DFT results

| formula | space group | system | method | remark | result |
|---|---|---|---|---|---|
| monoclinic zirconium oxide | P21/c | carbon on the oxygen site neighboring gallium on the zirconium site (C_O–Ga_Zr), charge +3, on the O site with 3 Zr at 2.05 to 2.16 Å, atom: Ga with 1 C at 1.92 Å and 4 O at 1.92 to 2.00 Å, part of the defect | PBEsol ΔSCF on r2SCAN geometries | such values missed their lab check, which had only other elements | core-level Ga 2p binding-energy shift (relative to Ga on Zr's site at charge -1) 0.57 eV |
| the reaction Ir(MeCp)(cod)* + O* → Ir(cod)* + cyclo[C(CH3)(O)CHCHCHCH]* on Ir(211) | - | cod: 1,5-cyclooctadiene | harmonic transition-state theory on r2SCAN+rVV10//rev-vdW-DF2 | the same calculation in rev-vdW-DF2 missed its lab check on barriers; an adsorbate's ring lies on the surface, and has nearly left its metal; the saddle is only one stage's, and another may be higher; a much lower path may exist; DFT didn't follow the whole path | log10 of the forward rate constant in s⁻¹ (200 °C, per site at unit coverages) -18.8; log10 of the forward rate constant in s⁻¹ (300 °C, per site at unit coverages) -13.3; log10 of the forward rate constant in s⁻¹ (400 °C, per site at unit coverages) -9.4 |
| interstitial Pb in a-SiN:H with 20 at.% H | - | charge state 0, averaged over cells | r²SCAN | not checked against measurements; the glass is a bond-switching model; a saddle is unconfirmed; the guest binds to a flaw of the glass in some cells; a lower path may be missing | barrier to migrate 10 Å from its lowest site 3.44 eV |
| diffusion of the pair of substitutional Sb and a vacancy on Si sites along the coincidence interface of C54 TiSi2(001) with Si-terminated 3C-SiC(111) | - | matched at 3:7 surface cells, rotated by 10.7°, SiC strained by 1.6% and 1%, with a the shortest axis and c the longest | RPBE | the same calculation in r2SCAN missed its lab check; an idealized interface | segregation energy from the same defect in bulk TiSi2 (negative if bound) -1.89 eV |
| 4H-carborundum | - | silicon-on-carbon antisite neighboring vanadium on the silicon site, 4H polytype, charge -1, spin 1, on the quasi-cubic site of C and the quasi-cubic site of Si, about C3v symmetry, nucleus: V with 4 C at 2.00 to 2.42 Å and 4 Si at 2.28 to 2.65 Å, part of the defect and with the most spin | r2SCAN on HSE06 geometries | not checked against measurements | quadrupole coupling eQVzz/h of ⁵¹V 2.62 MHz |
| additional gold atom in the amorphous HfSiO4 matrix | - | charge state 0, averaged over the lowest-energy site in each cell | HSE06 on r2SCAN geometries | not checked against measurements; a learned potential made the glass | solution energy (against a free Au atom) -0.25 eV |
| (-111) HfF4 | - | top Hf atom (originally bonded to 6 F) carrying 4 CH3 (the surface has 4 F fewer), 1.78 nm^2 surface supercell | r2SCAN+rVV10 | - | Bader charge of the Hf atom 2.42 e; total Bader charge of the ligands -2.11 e; outward displacement of the Hf atom 0.91 Å; length of the Hf atom's shortest bond to the surface 2.19 Å; number of the Hf atom's remaining bonds to the surface 2 |
| a single Mo adatom on Al(111) with Ta in a quarter of its top layer | - | - | RPBE | the same calculation in r2SCAN+rVV10 missed its lab check on metal adatoms; the added element's arrangement is assumed | adsorption energy from the free atom (negative if bound) -2.973 eV |